Calculated properties

At the PET-OMat-S (machine-learned potential) level, tetragonal V-Sn compound V2Sn (space group I4/mmm) shows a lowest optical phonon at the zone centre (negative if imaginary) of 174.7 cm⁻¹.

At the DFT-PBEsol level, tetragonal Ag-Nb-Mo-Al compound AgNbMoAl (space group P4mm) shows a lowest optical phonon at the zone centre (negative if imaginary) of 109.1 cm⁻¹.

At the DFT (r2SCAN) level, orthorhombic magnesium mercury telluride (MgHg2Te3) (space group Imm2) (at 2 GPa) shows a lowest optical phonon at the zone centre (negative if imaginary) of 18.15 cm⁻¹.

According to hybrid DFT (HSE06), tetragonal Mo1 O8 Si1 Y2 (space group I-4) (on the lattice of Y2GeMoO8) has a lowest optical phonon at the zone centre (negative if imaginary) of 92.18 cm⁻¹.

At the hybrid DFT (HSE06) level, rhombohedral sodium gallium oxide (NaGaO2) (space group R-3m) (+2% biaxial strain in the (0001) plane) shows a lowest optical phonon at the zone centre (negative if imaginary) of 164.2 cm⁻¹.

At the PET-OMAD-S (machine-learned potential) level, Ba3Se2Te (space group P-3m1) shows a lowest optical phonon at the zone centre (negative if imaginary) of 57.11 cm⁻¹, a mean lattice thermal conductivity at 300 K of 3.747 W/(m K), a lattice thermal conductivity across the c axis at 300 K of 3.669 W/(m K), a lattice thermal conductivity along the c axis at 300 K of 3.904 W/(m K) and a mean lattice thermal conductivity at 300 K with a single isotope of each element of 3.793 W/(m K).

At the PET-MAD-S 1.6 (machine-learned potential) level, Al3PAs2 (space group I-4m2) shows a lowest optical phonon at the zone centre (negative if imaginary) of 97.35 cm⁻¹.

According to DFT-PBEsol, monoclinic Ag-In compound Ag6In (space group C2/m) (on the lattice of Ag6Al) has a lowest optical phonon at the zone centre (negative if imaginary) of 81.68 cm⁻¹.

According to r2SCAN+D3(BJ), orthorhombic Br1 Cl3 Cs2 I2 Sn1 (space group Fmm2) (+3% biaxial strain in the (100) plane) has a lowest optical phonon at the zone centre (negative if imaginary) of 16.59 cm⁻¹, a mean electronic relative permittivity of 3.425 and a long-wavelength refractive index (mean over directions) of 1.851.

According to DFT-PBEsol, tetragonal niobium cobalt platinum silicide (NbCoPtSi2) (space group I-4m2) has a lowest optical phonon at the zone centre (negative if imaginary) of 97.73 cm⁻¹.

According to DFT-PBEsol, Pt3Zn2Sb (space group P-3m1) has a lowest optical phonon at the zone centre (negative if imaginary) of 61.15 cm⁻¹.

According to DFT (r2SCAN), Mg3ZnTe4 (space group I-42m) has a lowest optical phonon at the zone centre (negative if imaginary) of 58.05 cm⁻¹, a mean electronic relative permittivity of 5.545, a long-wavelength refractive index (mean over directions) of 2.355 and a birefringence (extraordinary less ordinary index) of 0.002.